Computed values

Compound & System & Method & Remark & Result \\
\hline
monoclinic (P21/c) Hf0.75Zr0.25O2 with Ti on 6.25% of the cation sites & stress-free, one quasi-random Hf23Zr7Ti2O64 cell & PBEsol & - & mean static k value at fixed strain 19.9; lowest principal static dielectric constant at constant strain 16.0; intermediate principal value of the clamped static dielectric tensor 20.6; largest principal static relative permittivity ε^S 23.1 \\
polar Pca2₁ HfO2 with cation-site fractions of 6.25% Sr and 6.25% Mo & no applied stress, one SQS realization with cell contents Hf28Sr2Mo2O64 & r²SCAN+rVV10 & - & mean static k value at fixed strain 24.8; clamped static relative permittivity along a (long axis) 20.9; ε22^S (static) 27.0; static relative permittivity εr along the polar c-axis at constant strain 26.3 \\
monoclinic (P21/c) HfO2 with La on 9.38% of the cation sites and V on 9.38% of the cation sites & stress-free, one quasi-random Hf26La3V3O64 cell & r²SCAN+rVV10 & - & mean static k value at fixed strain 23.7; lowest principal static dielectric constant at constant strain 18.8; intermediate principal value of the clamped static dielectric tensor 25.1; largest principal static relative permittivity ε^S 27.2 \\
tetragonal (P42/nmc) HfO2 co-doped with 6.25 at.% Sc and 6.25 at.% P (cation basis) & no applied stress, one SQS realization with cell contents Hf28Sc2P2O64 & r²SCAN & the same calculation in r2SCAN+rVV10 missed its lab check; the tetragonal cell is distorted, and is tetragonal only on average; the cell is held, and may deform if free; linear only in small fields & mean static k value at fixed strain 36.1; lowest principal static dielectric constant at constant strain 25.0; intermediate principal value of the clamped static dielectric tensor 31.8; largest principal static relative permittivity ε^S 51.5 \\
monoclinic (P21/c) Hf0.75Zr0.25O2 with Si on 3.12% of the cation sites & stress-free, one quasi-random Hf23Zr8SiO64 cell & LDA & - & mean static k value at fixed strain 18.2; lowest principal static dielectric constant at constant strain 15.2; intermediate principal value of the clamped static dielectric tensor 18.5; largest principal static relative permittivity ε^S 21.0 \\
Pca2₁ Hf0.25Zr0.75O2 with 3.12% Mg on cation sites, compensated by vacancies on 1.56% of O sites & no applied stress, one SQS realization with cell contents Zr24Hf7MgO63 & LDA & - & mean static k value at fixed strain 23.8; clamped static relative permittivity along a (long axis) 20.5; ε22^S (static) 25.4; static relative permittivity εr along the polar c-axis at constant strain 25.5 \\
(Sr, Hf) co-substituted perovskite BaTiO3 (2 Sr on Ba sites and 2 Hf on Ti sites per 8 formula units) & one SQS configuration, stress-free cell, SG Cm, axes ordered a ≤ b ≤ c (pseudocubic), single domain, 0 K, fixed strain & LDA & the same calculation in r2SCAN+rVV10 missed its lab check; the cell is polar, so this may be a frozen ferroelectric's response & average static dielectric constant 60.4; static dielectric constant along a 72.7; static dielectric tensor component εbb 72.7; static permittivity parallel to the c axis 36.0 \\
polar Pca2₁ ZrO2 with cation-site fractions of 6.25% Ge and 6.25% Sn & no applied stress, one SQS realization with cell contents Zr28Ge2Sn2O64 & PBEsol & - & mean static k value at fixed strain 29.5; clamped static relative permittivity along a (long axis) 20.9; ε22^S (static) 31.3; static relative permittivity εr along the polar c-axis at constant strain 36.3 \\